Task: estimate the PBEsol result for Pt9AuHg2P2 in Cmmm (intermediate pair).
Answer: electronic DOS in a window of about ±0.4 eV centered on the Fermi energy 0.350 states/eV per atom and pair binding energy (negative = bound) 0.033 eV

Task: estimate the r2SCAN result for the point defect V_Si^{0} (site 6 of 6) in HfZrTi2Si8 in Amm2 (calculated in a cell of 36 atoms).
Answer: electronic DOS in a window of about ±0.4 eV centered on the Fermi energy 0.266 states/eV per atom

Q: What does r²SCAN+rVV10 give for the point defect V_Ga^{0} in AuSb2GaTe5 in P3m1 (calculated in a cell of 36 atoms)?
A: The electronic DOS in a window of about ±0.4 eV centered on the Fermi energy is 0.453 states/eV per atom.

Task: estimate the PBE+rVV10L result for the point defect Ta_Mo in TiMoSi in Ima2 (doped with 12.5% tantalum).
Answer: electronic DOS in a window of about ±0.4 eV centered on the Fermi energy 0.753 states/eV per atom

Task: estimate the PBEsol result for ZrFe6Si5Ge in P-6m2 (remark: not the ground state).
Answer: electronic DOS in a window of about ±0.4 eV centered on the Fermi energy 0.877 states/eV per atom, spin polarisation of the electronic states near the Fermi level -43.23 %, maximum site-projected spin moment 1.236 Bohr magnetons and ΔE_mix vs. P6/mmm ZrFe6Ge6 and P6/mmm ZrFe6Si6 6.870 meV atom⁻¹

Task: estimate the PBE result for the point defect S_Sb (next to 3 Ga and 1 In) in CuPt-ordered In0.5Ga0.5Sb (substitution level 1/14) (remark: doubtful).
Answer: electronic DOS in a window of about ±0.4 eV centered on the Fermi energy 0.121 states/eV per atom

Q: What does LDA give for Co6PdPtSi8 in R3?
A: The electronic DOS in a window of about ±0.4 eV centered on the Fermi energy is 0.364 states/eV per atom.

Task: estimate the MS2 result for the point defect Ti_i^{0} in BaTi2As2O in P4/mmm (calculated in a cell of 24 atoms).
Answer: electronic DOS in a window of about ±0.4 eV centered on the Fermi energy 0.629 states/eV per atom

Task: estimate the r2SCAN result for cubic niobium carbide.
Answer: electronic DOS in a window of about ±0.4 eV centered on the Fermi energy 0.339 states/eV per atom

Task: estimate the LDA result for TaWS3Se in P3m1.
Answer: electronic DOS in a window of about ±0.4 eV centered on the Fermi energy 0.357 states/eV per atom

Q: What does LDA give for the point defect Rb_Ba in double perovskite Ba2MnMoO6 (doped with 25% rubidium)?
A: The electronic DOS in a window of about ±0.4 eV centered on the Fermi energy is 0.209 states/eV per atom, the spin polarisation of the electronic states near the Fermi level is 16.93 %, the net μ_spin per cell is 8.271 Bohr magnetons and the maximum site-projected spin moment is 3.645 Bohr magnetons.

Q: What does PBE give for the point defect Pt_Ni (next to 2 Co, 9 Fe and 3 Ni) in CoNi2Fe3 in P3m1 (doped with 16.7% platinum)?
A: The electronic DOS in a window of about ±0.4 eV centered on the Fermi energy is 0.849 states/eV per atom, the spin polarisation of the electronic states near the Fermi level is -54.10 %, the net μ_spin per cell is 32.8 Bohr magnetons and the maximum site-projected spin moment is 2.813 Bohr magnetons.